DFT results

Compound	Symmetry	System	Functional	Remark	Result
α-quartz SiO2	P3221	Mg on Si's site next to interstitial K, charge 0, spin 1/2, about C1 symmetry, nucleus: O with 1 Si at 1.61 Å, 1 Mg at 2.03 Å and 1 K at 2.43 Å, 2.37 Å from the atom with the most spin	r2SCAN on HSE06 geometries	HSE06, which gave the structure, may spread the hole too far; in a test radical the isotropic part was over 25% off the all-electron value	¹⁷O isotropic hyperfine coupling constant -88.1 MHz; A_dip(¹⁷O) (A∥ = A_iso + 2A_dip) -56.9 MHz
vapor-phase conversion of Rh(CH2CHCH2)(CO)2 into RhH(CH2CHCH2)Br(CO)2 via HBr oxidative addition	-	-	PBE0-D3(BJ)//ωB97X-D3(BJ)	the same calculation in ωB97M-V missed its lab check on transition metals' reaction enthalpies; the path may end in a higher isomer of the product	enthalpy of reaction at 298 K -43.8 kJ/mol
rhodium monosilicide (RhSi)	#62	S at a vacancy trap on the Si sublattice, 6 Rh and 2 Si around S, counting Si vacancy formation relative to pure Si, S supplied by H2S with loss of H2	r2SCAN meta-GGA	not checked against measurements	E_sol (no ZPE) 1.55 eV; ZPE-corrected solution energy 1.47 eV
amorphous oxide of In and Ga in the atomic ratio 2:1	-	O atom (bonded to 2 In and 1 Ga; 3.35 Å from the defect) at an O vacancy with one H 2.6 Å away (charge -1; as H on metal; the missing O was bonded to 3 In and 1 Ga; the metals nearest to the vacant site are In at 1.7 Å, Ga at 2.2 Å, In at 2.2 Å, Ga at 2.5 Å and Ga at 3.5 Å)	LAK on r2SCAN geometries	such values missed their lab check; a learned potential made the glass; metals trap two of the electrons, and in HSE06 such forms are almost never as stable as charge +1	oxygen-17 quadrupolar coupling C_Q 4.30 MHz